First-principles data

[PBE] NaCa2V3O10 [#123], lattice parameters set to NaCa2Nb3O10 values: mean distance to the nearest neighbour = 2.021 Å, mean distance from the V site to its first shell of neighbours = 1.918 Å
[LDA] Pd2NiCd [#25], lattice parameters set to Pd2NiZn values: mean distance to the nearest neighbour = 2.576 Å, mean distance from the Cd site to its 12 nearest neighbours = 2.639 Å